First-principles data

At the GGA-PBEsol level, orthorhombic Cu₃Ge (-0.75% biaxial strain in the (001) plane) shows a mean atomic volume of 12.1 Å³/atom. According to GGA-PBEsol, GaWO₄F (space group P4/nmm) has a relative permittivity εr (electronic contribution, averaged over directions) of 3.365, a direction-averaged n(0) of 1.834 and a Δn (ne − no) of -0.129. At the HSE level, BaAu₂Ga₂ (space group I4/mmm) shows a lowest optical phonon frequency at Γ (imaginary shown as negative) of 56.20 1/cm. At the HLE17 level, SrBePH (space group P3m1) shows a direction-averaged hole mass mh (harmonic mean) of 3.275 m₀. At the r²SCAN level, Ca₂AlTaO₆ (space group Fm-3m) shows a mean atomic volume of 11.3 Å³/atom. At the rVV10 level, SiH3Br (space group Pmn21) shows a calculated minimum direct band gap of 4.049 eV. At the DD-r2SCANH level, Mg₂AlGaAs₂O₂ (space group Pc) shows a calculated band-gap energy of 2.37 eV. At the SOGGA level, Cu3AsS4 (space group P-43m) (remark: without LO-TO splitting) shows a highest optical phonon frequency at Γ of 335 1/cm.